1. Ta5Ti3C8 in R3m: MACE-MPA-0 (machine-learned potential) modulus of rigidity (Hill average) 214.7 GPa, Young's modulus (Voigt–Reuss–Hill average) 528.8 GPa, c11 600.5 GPa, c12 176.6 GPa, c13 204.8 GPa, c33 583.5 GPa
2. ZrTi5Ge3 in Amm2: SevenNet-l3i5 (machine-learned potential) modulus of rigidity (Hill average) 37.89 GPa, Young's modulus (Voigt–Reuss–Hill average) 103.0 GPa, highest zone-center phonon frequency of the computed cell 290.2 cm^-1, alloy formation enthalpy from the P-62m parent compounds Zr2Ge and Ti2Ge 52.61 meV per atom, νH 0.359, longitudinal wave speed cL in a polycrystal 5.414 km/s
3. Ba3Au2Ge4 in C2/m: PET-OMat-S (machine-learned potential) modulus of rigidity (Hill average) 25.21 GPa, Young's modulus (Voigt–Reuss–Hill average) 63.90 GPa, νH 0.268, longitudinal wave speed cL in a polycrystal 3.360 km/s, transverse wave speed cT in a polycrystalline solid 1.893 km/s, elastic-constant Debye temperature TD 204.6 K
4. monoclinic TiVNi2SiGe3 in C2/m: MACE-MPA-0 (machine-learned potential) modulus of rigidity (Hill average) 41.92 GPa, Young's modulus (Voigt–Reuss–Hill average) 115.5 GPa, highest zone-center phonon frequency of the computed cell 320.4 cm^-1, νH 0.378, longitudinal wave speed cL in a polycrystal 5.460 km/s, transverse wave speed cT in a polycrystalline solid 2.417 km/s
5. monoclinic Hf2ZrPdNiCuAl3 in Pm: PET-OMat-S (machine-learned potential) modulus of rigidity (Hill average) 53.50 GPa, Young's modulus (Voigt–Reuss–Hill average) 140.7 GPa, highest zone-center phonon frequency of the computed cell 331.5 cm^-1, alloy formation enthalpy from the P-6 parent compounds Zr3PdNiCuAl3 and Hf3PdNiCuAl3 -1.724 meV per atom, νH 0.315, longitudinal wave speed cL in a polycrystal 4.853 km/s
6. Zr8Cu2GaPd in P422: SevenNet-0 (machine-learned potential) modulus of rigidity (Hill average) 13.05 GPa, Young's modulus (Voigt–Reuss–Hill average) 37.84 GPa, highest zone-center phonon frequency of the computed cell 244.4 cm^-1, alloy formation enthalpy from the I422 parent compounds Zr4CuGa and Zr4CuPd -13.66 meV per atom, νH 0.450, longitudinal wave speed cL in a polycrystal 4.457 km/s
7. hexagonal VTaGe in P-62m: MACE-MPA-0 (machine-learned potential) modulus of rigidity (Hill average) 92.99 GPa, Young's modulus (Voigt–Reuss–Hill average) 240.7 GPa, c11 297.7 GPa, c12 138.9 GPa, c13 145.0 GPa, c33 301.6 GPa
8. tetragonal NiSbO4 in I41md: CHGNet 0.3.0 (machine-learned potential) modulus of rigidity (Hill average) 31.93 GPa, Young's modulus (Voigt–Reuss–Hill average) 87.66 GPa, c11 191.4 GPa, c12 38.36 GPa, c13 100.0 GPa, c33 192.3 GPa
9. tetragonal Ba4Ru4As3PF4 in I4mm: PET-MAD-S 1.6 (machine-learned potential) modulus of rigidity (Hill average) 37.77 GPa, Young's modulus (Voigt–Reuss–Hill average) 95.88 GPa, highest zone-center phonon frequency of the computed cell 355.8 cm^-1, alloy formation enthalpy from the P4/nmm parent compounds BaRuPF and BaRuAsF -2.292 meV per atom, νH 0.269, longitudinal wave speed cL in a polycrystal 4.273 km/s
10. cubic BaSr3Pd in Pm-3m: PET-OMat-S (machine-learned potential) modulus of rigidity (Hill average) 9.71 GPa, Young's modulus (Voigt–Reuss–Hill average) 24.81 GPa, c11 34.27 GPa, c12 10.80 GPa, c44 8.55 GPa, νH 0.278
11. triclinic PdAg2GaF6 in P-1: SevenNet-l3i5 (machine-learned potential) modulus of rigidity (Hill average) 12.01 GPa, Young's modulus (Voigt–Reuss–Hill average) 32.54 GPa, νH 0.355, longitudinal wave speed cL in a polycrystal 2.997 km/s, transverse wave speed cT in a polycrystalline solid 1.422 km/s, elastic-constant Debye temperature TD 197.0 K
12. triclinic NbV3O10 in P1: PET-OMAD-S (machine-learned potential) modulus of rigidity (Hill average) 39.11 GPa, Young's modulus (Voigt–Reuss–Hill average) 101.5 GPa, highest zone-center phonon frequency of the computed cell 1034 cm^-1, νH 0.298, longitudinal wave speed cL in a polycrystal 5.953 km/s, transverse wave speed cT in a polycrystalline solid 3.195 km/s